First-principles data

α-cristobalite SiO2(101) with a single-silanol density of 4.9 nm⁻², reaction O-GaMe2* + NH2 → O-GaMe(CH2)* + NH3 (hydrogen abstraction by a radical; following O-H* + GaMe3 → O-GaMe2* + CH4; the grafted Ga is bonded to one O and one OH of the surface), 1.63 nm² supercell
functional: r2SCAN+rVV10
highest occupied level of the slab (before the step, relative to vacuum): -6.75 eV
lowest unoccupied level of the slab (before the step, relative to vacuum): -1.49 eV
change in the cell's outward dipole (at the transition state, from the surface before the step): 0.07 e Å